DFT results

Ta$_{4}$Mn$_{5}$NbNi$_{2}$ (space group No. 12) was studied in BEEF-vdW (remark: doubtful: it includes the strain energy of another functional's geometry), where its alloy formation enthalpy from the R-3m parent compounds Ta$_{2}$Nb$_{3}$Ni and Ta$_{2}$Mn$_{3}$Ni equals 22.98 meV atom⁻¹.